First-principles data

[HSE06+D3(BJ)] NbW₄S₁₀ (Cm), neutral vacant S site (VS) (site 3 of 10), vs. pure elements, 30 atoms/cell (remark: doubtful: it includes the strain energy of another functional's geometry): formation energy = 3.97 eV
[MACE-MPA-0 (machine-learned potential)] Mo₂CuAl₉ (P312), neutral C interstitial (Cᵢ), vs. pure elements, 36 atoms/cell: formation energy = 1.58 eV
[r2SCAN-L] WRu₂Pt (P4/mmm), neutral vacant Pt site (VPt), vs. pure elements, 32 atoms/cell (remark: doubtful: it includes the strain energy of another functional's geometry): formation energy = 3.32 eV
[r2SCAN+D3(BJ)] Rb2KAt3 (P-3m1), neutral K vacancy, 24-atom cell, from the pure elements (remark: doubtful: it includes the strain energy of another functional's geometry): formation energy = 4.48 eV
[HSE06] MgSc₂Hf (R3̄m), neutral Sc antisite on the Hf site (ScHf), vs. pure elements, 36 atoms/cell (remark: doubtful: it includes the strain energy of another functional's geometry): formation energy = -0.08 eV
[PBEsol] Cs2NaFeBr6 (I4/mmm), neutral He interstitial, 30-atom cell, from the pure elements (remark: not the ground state): formation energy = 0.39 eV
[vdW-DF-C09] Zn8SSe7 (P3m1), neutral Se vacancy (site 7 of 7), 48-atom cell, from the pure elements (remark: doubtful: it includes the strain energy of another functional's geometry): formation energy = 3.94 eV
[r2SCAN] ordered Cd₀.₈₇₅Zn₀.₁₂₅Se₀.₁₂₅Te₀.₈₇₅ (R3m), neutral Te antisite on the Cd site (TeCd) (site 3 of 7), vs. pure elements, 48 atoms/cell: formation energy = 2.55 eV
[LDA] GeSi₂ (P4̄m2), neutral Ge antisite on the Si site (GeSi) (site 4 of 5), supercell of 48 atoms, under silicon-rich conditions (remark: doubtful: it includes the strain energy of another functional's geometry): formation energy = -0.05 eV
[PBEsol] Pd15AuSn4 (P4/mmm), neutral Pd vacancy (site 1 of 6), 40-atom cell, from the pure elements: formation energy = 1.34 eV
[MACE-MPA-0 (machine-learned potential)] MgIrRhAl (F-43m), neutral Al-on-Ir antisite, 32-atom cell, from the pure elements: formation energy = 1.06 eV
[LDA] Ni₃Cu₃S₈ (R3̄m), neutral interstitial Ni (Niᵢ), vs. pure elements, 28 atoms/cell (remark: doubtful: it includes the strain energy of another functional's geometry): formation energy = -0.52 eV
[MACE-MPA-0 (machine-learned potential)] silver indium telluride (AgInTe₂) (P4̄m2), neutral vacant Te site (VTe), vs. pure elements, 32 atoms/cell: formation energy = 1.88 eV
[PBEsol] HfSnO₄ (P4̄2₁m), neutral vacant O site (VO) (next to 1 Hf and 2 Sn), vs. pure elements, 24 atoms/cell: formation energy = 4.34 eV
[r2SCAN] Ba2P7Br (P21/m), neutral P interstitial, 40-atom cell, from the pure elements: formation energy = 1.99 eV
[r2SCAN+SOC] TiPtSi (Pnma), neutral Si antisite on the Pt site (SiPt), vs. pure elements, 24 atoms/cell (remark: doubtful: it includes the strain energy of another functional's geometry): formation energy = 2.39 eV